DFT results

| Formula | Space group | System | Method | Remark | Result |
|---|---|---|---|---|---|
| C54 TiSi2 | Fddd | hafnium substitutional on titanium | r2SCAN | not checked against measurements | lowest principal value of the force dipole tensor (positive when it dilates the crystal) 5.0 eV; intermediate eigenvalue of the elastic dipole tensor (positive for lattice expansion) 6.5 eV; highest principal component of the elastic dipole tensor, P_max (positive for expansion of the host) 6.8 eV |
| substrate-free Hf0.5Zr0.5O2 film 6 cation layers thick, cut parallel to the (001) plane of the non-polar Pbcn crystal | - | indexed on a 5.0 × 5.7 × 5.2 Å cell, Hf and Zr in alternate planes, with 2 H2O taken up on each face per 28 Å² cell | r2SCAN+rVV10 | not checked against measurements | interlayer spacing between cation layers 1 and 2 (numbered from the surface, averaged over both faces) 2.609 Å; interlayer spacing between cation layers 2 and 3 (numbered from the surface, averaged over both faces) 2.602 Å; interlayer spacing between cation layers 3 and 4 (numbered from the surface, averaged over both faces) 2.606 Å |